| formula | symmetry | case | functional | remark | surface energy [J/m²] |
|---|---|---|---|---|---|
| RbBa$_2$AgHg$_2$Se$_2$S$_2$F$_2$ | C2/m | (010) facet | r²SCAN | may be polar | 0.7 |